Computed values

[LAK on r²SCAN geometries] InGaZnO4 (amorphous, quench rate = 270 K/ps), Ga atom (neighbours O at 1.82, 1.86 and 1.91 Å; nearest metal Zn at 2.87 Å; 2.62 Å from the defect) with the most spin in its sphere at an O vacancy holding one H (charge 0; as H on metal; the missing O was bonded to 1 In, 1 Ga and 2 Zn; nearest metals Ga at 1.8 Å, Zn at 2.1 Å, In at 2.4 Å, Zn at 2.6 Å and Ga at 2.6 Å) (remark: a learned potential made the glass; this form is never the stable one in HSE06): site-projected s spin magnetisation (PAW sphere) = 0.060 electrons, p-electron spin moment of the atom within its PAW sphere = 0.087 electrons, nd↑ − nd↓ in the atom's PAW sphere = 0.012 electrons
[DFT (r2SCAN)] amorphous oxide with a metal composition of In:Ga:Zn = 3:2:1, In atom (neighbours O at 2.04, 2.05, 2.05 and 2.12 Å; nearest metal Ga at 3.28 Å; 2.5 Å from the defect) at an O vacancy (charge +1; the missing O was bonded to 3 In and 1 Ga; nearest metals In at 1.9 Å, In at 2.3 Å, In at 2.5 Å, Ga at 2.8 Å and In at 3.8 Å) (remark: a learned potential made the glass; it may ionize in a larger cell; this form is never the stable one in HSE06): site-projected s spin magnetisation (PAW sphere) = 0.008 electrons, p-electron spin moment of the atom within its PAW sphere = 0.002 electrons, nd↑ − nd↓ in the atom's PAW sphere = 0.003 electrons